We ran LDA on an ultrathin sheet of Mo₂S₃Se (remark: doubtful) and found that its electron affinity is 4.1 eV.